Relaxed structures from a DFT study of an O vacancy near the interface of SiO2 on Si(111)

They can include metastable forms and reference structures, such as a clean host or a free molecule. Learned potentials proposed many of the starting structures, and made any amorphous part.

A periodic cell (H6O84Si182), relaxed in r2SCAN:
272
Lattice="11.5491 0 0 0 13.3358 0 -0.2515 0.7446 30.4363" pbc="T T T"
Si 9.848 10.328 0.434
Si 7.726 0.33 0.623
Si 9.766 3.629 0.596
Si 3.811 0.406 0.744
Si 0.04 6.873 0.74
Si 2.002 10.306 0.717
Si 5.805 10.379 0.676
Si 11.504 0.343 0.84
Si 2.023 3.463 0.798
Si 5.844 3.586 0.806
Si 7.819 6.804 0.777
Si 3.791 6.913 0.759
Si 7.817 9.17 1.168
Si 0.08 9.14 1.417
Si 9.606 12.472 1.436
Si 5.778 12.593 1.446
Si 7.859 2.548 1.454
Si 1.933 5.729 1.518
Si 5.78 5.84 1.475
Si 3.918 9.171 1.463
Si 1.922 12.536 1.482
Si 0.004 2.551 1.616
Si 9.715 5.73 1.619
Si 3.946 2.521 1.712
Si 7.76 9.174 3.647
Si 7.726 2.478 3.815
Si 5.788 5.833 3.836
Si 0.018 9.165 3.793
Si 3.885 9.166 3.821
Si 1.938 12.511 3.849
Si 5.776 12.536 3.821
Si 9.616 12.472 3.809
Si 0.05 2.48 3.94
Si 1.929 5.781 3.873
Si 9.674 5.841 3.929
Si 3.891 2.491 4.017
Si 9.636 1.365 4.623
Si 7.719 4.71 4.611
Si 1.943 8.039 4.576
Si 5.835 8.072 4.554
Si 9.635 8.082 4.609
Si 0.004 11.382 4.599
Si 3.862 11.392 4.617
Si 7.69 11.361 4.563
Si 1.95 1.367 4.725
Si 5.828 1.38 4.699
Si 0.016 4.701 4.712
Si 3.874 4.736 4.683
Si 1.93 8.05 6.94
Si 5.806 8.066 6.936
Si 7.695 11.365 6.944
Si 5.79 1.366 7.04
Si 9.622 1.362 6.984
Si 0.013 4.715 7.04
Si 3.862 4.728 7.023
Si 7.702 4.719 6.968
Si 9.623 8.078 6.979
Si -0.008 11.381 6.966
Si 3.853 11.386 6.988
Si 1.937 1.361 7.067
Si 3.864 6.963 7.738
Si 1.912 10.264 7.746
Si 7.707 0.237 7.779
Si -0.016 0.253 7.797
Si 3.863 0.256 7.834
Si 1.935 3.604 7.806
Si 5.79 3.606 7.774
Si 9.616 3.597 7.759
Si 7.702 6.944 7.766
Si 0.005 6.957 7.763
Si 5.776 10.271 7.766
Si 9.617 10.284 7.783
Si 5.785 3.606 10.118
Si 9.608 3.606 10.109
Si 7.685 6.945 10.138
Si 0.004 6.953 10.124
Si 3.844 6.953 10.096
Si 1.891 10.253 10.109
Si 5.765 10.271 10.133
Si 9.611 10.281 10.149
Si 7.685 13.574 10.135
Si -0.037 0.25 10.157
Si 3.842 0.259 10.194
Si 1.921 3.61 10.151
Si -0.028 2.492 10.891
Si 3.858 2.519 10.911
Si 7.699 2.466 10.889
Si 1.931 5.839 10.92
Si 5.741 5.824 10.905
Si 9.626 5.839 10.889
Si 3.823 9.166 10.892
Si 7.688 9.17 10.934
Si 1.891 12.462 10.911
Si -0.031 9.154 10.957
Si 5.766 12.476 10.968
Si 9.583 12.486 10.982
Si -0.036 2.493 13.235
Si 7.702 2.464 13.235
Si 9.631 5.843 13.242
Si 3.804 9.166 13.242
Si 3.858 2.546 13.256
Si 1.933 5.84 13.29
Si 5.714 5.814 13.265
Si -0.058 9.14 13.338
Si 7.677 9.17 13.3
Si 1.865 12.445 13.258
Si 5.745 12.479 13.338
Si 9.541 12.487 13.354
Si 1.924 1.375 13.861
Si 7.688 4.711 13.897
Si 5.756 1.404 14.032
Si 0.003 4.713 14.024
Si 5.731 8.051 13.983
Si 9.612 1.389 14.117
Si 1.905 8.059 14.092
Si -0.089 11.37 14.097
Si 3.792 11.364 14.073
Si 3.809 4.731 14.21
Si 9.55 8.024 14.156
Si 7.629 11.351 14.223
Si 1.949 1.344 16.145
Si 7.684 4.683 16.198
Si 5.708 8.043 16.308
Si 5.742 1.415 16.371
Si 0.024 4.712 16.373
Si 3.735 11.355 16.433
Si 9.625 1.407 16.505
Si 1.901 8.074 16.459
Si 11.372 11.357 16.457
Si 9.501 7.957 16.562
Si 3.792 4.724 16.672
Si 7.563 11.32 16.652
Si 9.606 3.7 17.129
Si 0.083 13.613 17.075
Si 3.822 13.604 17.064
Si 1.832 3.43 17.2
Si 5.836 3.639 17.171
Si 7.478 6.791 17.176
Si -0.013 6.931 17.18
Si 1.752 10.309 17.205
Si 7.629 13.638 17.175
Si 3.854 7.048 17.338
Si 5.551 10.161 17.314
Si 9.5 10.165 17.391
H 3.774 13.677 18.546
O 6.982 6.441 18.74
O 0.564 13.736 18.665
O 7.43 0.518 18.803
O 1.558 2.935 18.781
O 6.235 3.844 18.775
O 9.647 3.992 18.751
O 1.55 10.404 18.845
O 5.205 9.864 18.93
O 4.101 7.446 18.951
O 9.564 9.974 19.056
Si 0.142 6.859 19.508
Si 1.206 1.568 19.581
Si 6.62 5.145 19.672
H 1.157 5.87 19.939
Si 4.474 8.744 19.876
O 10.197 6.344 20
Si 9.542 4.852 20.115
O 0.547 8.315 20.156
Si 1.542 9.598 20.241
O 7.925 11.658 20.16
Si 7.966 13.265 20.184
O 2.499 1.016 20.388
O 9.488 13.736 20.416
O 7.973 4.881 20.537
Si 8.867 10.38 20.458
O 5.324 5.356 20.638
O 3.082 9.223 20.556
O 0.119 1.819 20.744
O 7.918 9.251 21.115
O 10.416 4.081 21.215
O 5.453 8.491 21.16
O 1.037 10.585 21.435
O 7.06 13.802 21.376
Si 10.601 0.864 21.471
O 9.973 10.71 21.592
O 4.635 1.443 21.723
Si 3.035 1.435 21.844
Si 6.601 9.211 22.059
O 11.33 12.893 22.083
Si 5.106 5.519 22.23
Si 11.348 11.283 22.189
O 2.479 2.904 22.263
Si 5.975 0.922 22.438
O 9.987 1.829 22.625
O 1.254 6.729 22.628
O 6.151 10.694 22.553
Si 10.365 3.42 22.67
O 6.494 6.18 22.698
O 3.808 6.405 22.667
O 5.016 4.109 23.019
H 0.41 6.96 23.021
O 2.522 13.748 23.019
O 6.625 2.082 23.34
O 0.209 3.588 23.446
O 9.25 4.261 23.434
O 5.564 13.056 23.411
O 6.928 8.511 23.5
Si 1.789 3.405 23.647
Si 2.48 6.306 23.601
O -0.11 10.962 23.795
Si 5.926 11.575 23.884
Si 6.857 6.991 24.032
Si 5.898 3.297 24.098
O 2.392 4.793 24.154
Si 2.178 0.704 24.581
O 8.285 6.44 24.588
Si 8.52 4.831 24.721
O 2.07 2.291 24.792
O 7.053 4.174 24.785
O 4.659 11.092 24.773
O 7.233 11.634 24.855
O 2.409 7.198 24.964
H 9.782 13.011 25.001
O 0.722 13.421 24.98
O 5.659 6.713 25.101
Si 0.634 10.579 25.155
O 4.917 2.759 25.269
O 2.146 11.027 25.293
O 0.572 9.009 25.355
O 3.29 13.328 25.512
Si 3.528 11.738 25.724
Si 10.967 13.097 25.839
O 9.373 4.426 26.016
Si 1.528 7.915 26.104
O 11.32 11.453 26.436
Si 7.436 11.761 26.457
Si 5.621 6.2 26.648
O 8.898 11.161 26.799
Si 4.918 3.143 26.852
O 5.559 4.62 26.935
O 0.468 7.044 26.964
O 7.272 13.275 26.972
O 10.731 13.981 27.131
O 8.241 2.335 27.195
O 6.997 6.767 27.235
O 2.496 8.637 27.181
O 6.412 10.783 27.197
O 4.317 6.807 27.348
O 3.882 11.479 27.271
Si 9.097 3.681 27.429
O 3.458 3.215 27.499
O 10.648 9.232 27.627
O 5.732 2.006 27.661
O 9.54 6.893 27.725
Si 10.155 10.734 27.678
Si 7.176 1.312 27.844
O 1.311 1.929 27.909
O 10.531 3.175 27.98
Si 10.911 7.651 27.998
Si 3.682 8.05 28.13
Si 5.081 10.753 28.092
Si 11.291 1.766 28.194
O 8.248 4.729 28.33
Si 8.135 6.353 28.292
O 4.77 9.205 28.35
Si 2.542 2.643 28.691
O 9.997 11.254 29.186
O 7.48 1.007 29.39
O -0.156 7.559 29.513
O 5.335 11.474 29.493
O 11.053 1.126 29.63
O 3.342 1.53 29.566
O 1.961 3.855 29.606
O 7.711 7.126 29.62
O 3.18 7.577 29.569
H 1.757 11.059 29.653
H 5.443 4.295 29.753

A periodic cell (H6O84Si182, charge +1, net moment 1 μB), relaxed in HSE06:
272
Lattice="11.5491 0 0 0 13.3358 0 -0.2515 0.7446 30.4363" pbc="T T T"
Si 9.834 10.337 0.421
Si 7.691 0.277 0.638
Si 0.066 6.895 0.732
Si 3.797 6.934 0.75
Si 1.997 10.309 0.731
Si 5.764 10.37 0.692
Si 11.495 0.305 0.818
Si 3.802 0.411 0.762
Si 2.043 3.492 0.783
Si 5.794 3.61 0.818
Si 7.789 6.864 0.78
Si 9.69 3.626 0.971
Si 7.798 9.209 1.193
Si 0.068 9.157 1.418
Si 9.594 12.467 1.448
Si 7.732 2.482 1.5
Si 1.944 5.745 1.52
Si 5.775 5.858 1.488
Si 3.896 9.17 1.501
Si 1.918 12.534 1.497
Si 5.744 12.575 1.475
Si 0.065 2.505 1.603
Si 9.702 5.85 1.643
Si 3.924 2.521 1.739
Si 7.743 9.187 3.661
Si 5.777 5.846 3.846
Si 0.005 9.167 3.796
Si 3.869 9.167 3.849
Si 5.758 12.53 3.843
Si 9.604 12.469 3.818
Si 0.032 2.486 3.942
Si 7.706 2.476 3.863
Si 1.929 5.791 3.875
Si 1.924 12.511 3.859
Si 3.874 2.502 4.038
Si 9.664 5.844 3.96
Si 9.627 1.359 4.63
Si 7.701 4.718 4.623
Si 1.927 8.043 4.59
Si 5.824 8.081 4.572
Si 9.62 8.095 4.619
Si -0.009 11.382 4.608
Si 3.844 11.392 4.637
Si 7.678 11.367 4.582
Si 1.935 1.366 4.73
Si 5.802 1.374 4.718
Si 0.018 4.707 4.71
Si 3.866 4.745 4.696
Si 5.795 8.07 6.948
Si 9.612 1.365 6.991
Si 0.003 4.717 7.042
Si 3.851 4.734 7.032
Si 7.691 4.723 6.978
Si 1.915 8.051 6.95
Si 9.611 8.078 6.987
Si -0.02 11.382 6.972
Si 3.837 11.387 7.001
Si 7.684 11.367 6.956
Si 1.917 1.367 7.072
Si 5.778 1.369 7.054
Si 3.852 6.968 7.745
Si 7.696 0.24 7.784
Si -0.029 0.253 7.802
Si 3.846 0.259 7.835
Si 1.925 3.608 7.808
Si 5.778 3.61 7.779
Si 9.606 3.6 7.759
Si 7.69 6.947 7.773
Si -0.008 6.957 7.766
Si 1.897 10.264 7.753
Si 5.764 10.275 7.773
Si 9.606 10.286 7.786
Si 5.775 3.608 10.119
Si 9.597 3.609 10.108
Si 7.674 6.945 10.141
Si -0.008 6.952 10.125
Si 3.833 6.955 10.099
Si 1.878 10.254 10.111
Si 5.753 10.274 10.136
Si 9.6 10.28 10.149
Si 7.675 13.576 10.136
Si -0.049 0.251 10.159
Si 3.828 0.264 10.192
Si 1.91 3.611 10.152
Si -0.039 2.494 10.885
Si 3.848 2.521 10.908
Si 7.689 2.468 10.884
Si 1.92 5.84 10.917
Si 5.73 5.825 10.903
Si 9.614 5.84 10.887
Si 3.811 9.168 10.889
Si 7.677 9.17 10.93
Si 1.88 12.463 10.908
Si -0.042 9.154 10.955
Si 5.754 12.48 10.963
Si 9.572 12.485 10.978
Si -0.046 2.493 13.226
Si 7.691 2.464 13.228
Si 9.621 5.843 13.238
Si 3.792 9.166 13.235
Si 3.849 2.548 13.25
Si 1.922 5.84 13.284
Si 5.705 5.812 13.26
Si -0.069 9.139 13.333
Si 7.668 9.169 13.291
Si 1.854 12.445 13.253
Si 5.733 12.481 13.33
Si 9.531 12.486 13.347
Si 1.915 1.376 13.846
Si 7.68 4.709 13.889
Si 5.747 1.405 14.025
Si -0.007 4.712 14.015
Si 5.72 8.051 13.967
Si 9.602 1.389 14.103
Si 9.54 8.023 14.147
Si 1.895 8.058 14.081
Si -0.099 11.37 14.09
Si 3.782 11.363 14.062
Si 3.798 4.732 14.198
Si 7.619 11.349 14.206
Si 1.943 1.344 16.128
Si 7.678 4.678 16.188
Si 5.699 8.043 16.288
Si 5.736 1.413 16.364
Si 0.015 4.711 16.361
Si 1.89 8.072 16.444
Si 3.723 11.353 16.418
Si 11.362 11.358 16.449
Si 9.617 1.406 16.486
Si 9.492 7.955 16.548
Si 7.553 11.317 16.626
Si 3.782 4.728 16.651
Si 3.814 13.601 17.044
Si 9.602 3.696 17.122
Si 0.077 13.617 17.055
Si 1.827 3.43 17.182
Si 5.824 3.641 17.153
Si 7.468 6.789 17.154
Si -0.023 6.928 17.165
Si 1.741 10.306 17.191
Si 7.625 13.631 17.156
Si 3.848 7.051 17.319
Si 5.544 10.16 17.291
Si 9.486 10.164 17.375
H 3.76 13.672 18.524
O 0.557 13.751 18.64
O 9.651 3.979 18.744
O 6.973 6.44 18.713
O 7.441 0.49 18.783
O 1.559 2.937 18.761
O 6.21 3.854 18.755
O 1.545 10.389 18.828
O 4.104 7.454 18.927
O 5.208 9.863 18.904
O 9.538 9.976 19.037
Si 0.15 6.843 19.492
Si 1.206 1.572 19.56
Si 6.611 5.15 19.648
H 1.173 5.857 19.905
Si 4.481 8.748 19.854
O 10.216 6.315 19.995
Si 9.536 4.838 20.106
O 0.562 8.297 20.135
Si 1.548 9.584 20.223
O 7.932 11.655 20.179
Si 7.976 13.26 20.172
O 2.503 1.02 20.359
O 9.494 13.735 20.397
O 7.965 4.887 20.506
O 3.09 9.223 20.532
Si 8.867 10.37 20.453
O 5.328 5.361 20.63
O 0.125 1.813 20.731
O 5.458 8.501 21.142
O 7.924 9.242 21.117
O 10.359 4.064 21.237
Si 10.611 0.847 21.45
O 1.044 10.56 21.424
O 7.075 13.816 21.355
O 9.986 10.681 21.577
O 4.644 1.414 21.698
Si 3.047 1.423 21.814
O 11.335 12.869 22.048
Si 6.608 9.195 22.056
O 2.511 2.894 22.244
Si 5.112 5.507 22.22
Si 11.356 11.262 22.169
Si 5.983 0.906 22.418
O 10.005 1.794 22.621
O 1.262 6.707 22.598
O 6.167 10.668 22.576
Si 10.373 3.382 22.678
O 6.495 6.157 22.705
O 3.818 6.391 22.666
O 5.028 4.095 23.003
H 0.41 6.916 22.979
O 2.529 13.742 22.991
O 6.619 2.062 23.334
O 0.237 3.554 23.408
O 5.583 13.036 23.387
O 9.308 4.192 23.536
O 6.934 8.482 23.492
Si 1.812 3.389 23.619
Si 2.48 6.29 23.578
O -0.103 10.96 23.783
Si 5.941 11.568 23.888
Si 6.873 6.967 24.03
Si 5.905 3.285 24.082
O 2.392 4.782 24.136
Si 2.193 0.697 24.549
O 8.301 6.414 24.577
O 2.09 2.28 24.768
O 7.062 4.149 24.782
Si 8.526 4.812 24.759
O 4.677 11.091 24.783
O 2.393 7.185 24.937
O 7.24 11.65 24.869
H 9.79 13.029 24.997
O 0.739 13.418 24.957
O 5.701 6.691 25.131
Si 0.641 10.59 25.142
O 4.919 2.763 25.255
O 2.152 11.029 25.282
O 0.583 9.023 25.365
O 3.301 13.323 25.486
Si 3.534 11.738 25.712
Si 10.986 13.116 25.818
O 9.317 4.477 26.117
Si 1.542 7.915 26.083
O 11.328 11.48 26.431
Si 7.477 11.792 26.46
Si 5.657 6.153 26.664
Si 4.936 3.113 26.837
O 8.912 11.117 26.79
O 5.603 4.575 26.961
O 0.485 7.06 26.966
O 7.42 13.321 26.958
O 10.759 0.694 27.095
O 2.54 8.604 27.151
O 7.038 6.68 27.267
O 6.427 10.897 27.251
O 3.87 11.484 27.265
O 8.242 2.421 27.362
O 4.363 6.764 27.38
O 3.489 3.202 27.507
Si 9.141 3.735 27.535
O 5.738 1.947 27.619
O 9.543 7.014 27.711
O 10.755 9.287 27.681
Si 10.18 10.758 27.676
Si 7.194 1.312 27.867
O 1.336 1.933 27.942
Si 10.95 7.693 27.997
O 10.577 3.198 28.05
Si 3.729 8.042 28.1
Si 5.071 10.769 28.085
Si -0.232 1.767 28.195
Si 8.194 6.41 28.331
O 4.824 9.198 28.262
O 8.46 4.812 28.548
Si 2.572 2.651 28.7
O 9.974 11.277 29.183
O 7.419 0.963 29.418
O -0.149 7.523 29.517
O 5.252 11.438 29.522
O 11.052 1.094 29.614
O 3.36 1.546 29.591
O 2 3.877 29.604
O 7.746 7.216 29.629
O 3.227 7.629 29.561
H 1.764 11.065 29.671
H 5.426 4.291 29.768
